Simulation summary

Compound	Case	Method	Remark	Binding energy to the surface (negative if bound) [eV]
TiCp(OMe)3 adsorbed on α-cristobalite SiO2(101) with 4.9 single silanols per nm²	coverage 0.61 per nm², intact	ωB97M-V//r²SCAN+rVV10	the same calculation in r2SCAN+rVV10 missed its lab check	-1.27